First-principles data

With r²SCAN on HSE06 geometries, we obtain for a complex of niobium on the hafnium site and strontium on the hafnium site in m-hafnia (charge 0, spin 1/2, about C1 symmetry, nucleus: O with 1 O at 2.08 Å and 4 Hf at 2.19 to 2.46 Å, 2.08 Å from the atom with the most spin) (remark: this charge is never the stable one) a ¹⁷O quadrupole coupling constant of -6.19 MHz and a site spin magnetisation (Voronoi-cell integration) of 0.416 electrons. With HSE06 hybrid DFT, we obtain for Os on Al's site in α-Al2O3 (R-3c) (charge +1, spin 1, about C1 symmetry, nucleus: O with 3 Al at 1.87 to 2.04 Å and 1 Os at 1.94 Å, 1.94 Å from the atom with the most spin) (remark: not fully relaxed; the sign means little, as η is near 1) a ¹⁷O quadrupole coupling constant of -3.29 MHz and an EFG asymmetry parameter η of 0.93. With r²SCAN on HSE06 geometries, we obtain for yttrium on the hafnium site in HZO (Pc) (polar orthorhombic phase, Hf and Zr in alternate (001) planes, charge +1, spin 1, about C1 symmetry, nucleus: O with 2 Hf at 2.06 to 2.12 Å and 1 Zr at 2.19 Å, 2.72 Å from the atom with the most spin) (remark: a lower, rearranged state exists; the defect's images may have set the spin's place) a ¹⁷O quadrupole coupling constant of 0.85 MHz and a site spin magnetisation (Voronoi-cell integration) of 0.054 electrons. Calculations on a complex of aluminum on the silicon site and interstitial hydrogen in hafnium silicate (I4₁/amd) (charge +1, spin 1/2, about C1 symmetry, nucleus: O with 1 Si at 1.63 Å and 2 Hf at 2.11 to 2.31 Å, 2.83 Å from the atom with the most spin) with HSE06 hybrid DFT (remark: the sign means little, as η is near 1) yield a ¹⁷O quadrupole coupling constant of 2.95 MHz and an EFG asymmetry parameter η of 0.94.